Computed values

r2SCAN+rVV10//rev-vdW-DF2 run on Si2H6 on Mo3Si(110) with Si termination and an F precoverage of 17.7 per nm², 1.35 nm² cell (remark: the same calculation in rev-vdW-DF2 missed its lab check on clean surfaces; the surface itself rearranges; it may split as it lands) finished: energy of adsorption (negative = exothermic) = -0.28 eV
HSE06-D3//r2SCAN+rVV10 run on OH adsorbed on α-cristobalite SiO2(101) with 4.9 OCH3 per nm², coverage 0.61 per nm², intact (remark: not checked against measurements; at best metastable, as a reacted form is lower in r2SCAN+rVV10) finished: adsorption energy, defined as E(adsorbate/surface) − E(surface) − E(free adsorbate) = 0.00 eV
RPBE-D3//r2SCAN+rVV10 run on Si2Cl6 on the hydroxylated (001) facet of monoclinic-phase HfO2 bearing 7.6 bridging OH nm⁻², coverage 0.95 per nm², intact (remark: not checked against measurements; partly dissociated, with a bond stretched by over 18%) finished: adsorption energy, defined as E(adsorbate/surface) − E(surface) − E(free adsorbate) = -1.52 eV
rev-vdW-DF2 run on CH3 on NbSi2(10-12) with Si termination and an F precoverage of 16.3 per nm², 1.53 nm² cell (remark: this method missed its lab check on clean surfaces; the surface itself rearranges; the layer rearranges into a higher form than its reference, and a lower one may exist; the layer has a lower arrangement that the search missed; may include a further rebuilding of the surface) finished: energy of adsorption (negative = exothermic) = -2.25 eV, adsorption energy difference from the bare surface (positive if weaker) = 0.30 eV
rev-vdW-DF2 run on Ru(C2H5)Cp(CO)2 adsorbed on Ru(10-15) precovered with 1.8 (Cp) per nm², 1.69 nm² cell (remark: this method missed its lab check on clean surfaces) finished: energy of adsorption (negative = exothermic) = -3.13 eV
rev-vdW-DF2 run on AlHI2 adspecies on the Al termination of NiAl(100) (remark: this method missed its lab check) finished: energy of adsorption (negative = exothermic) = -2.92 eV, formation energy with Al(s), HI(g) and H2(g) as reference states = -4.35 eV
rev-vdW-DF2//r2SCAN+rVV10 run on SiH3(NMe2) adsorbed on fluorinated hexagonal La2O3(0001), with 15.0 F per nm², coverage 0.83 per nm², intact (remark: not checked against measurements; one of several forms of this termination; the surface is metastable, as it has a lower form) finished: adsorption energy, defined as E(adsorbate/surface) − E(surface) − E(free adsorbate) = -0.88 eV
rev-vdW-DF2//r2SCAN+rVV10 run on O3 adsorbed on bare tetragonal SrTiO3(001) with SrO termination, coverage 0.83 per nm², intact (remark: the real surface's reconstruction is left out; at best metastable, as a reacted form is lower in r2SCAN+rVV10) finished: adsorption energy, defined as E(adsorbate/surface) − E(surface) − E(free adsorbate) = -1.30 eV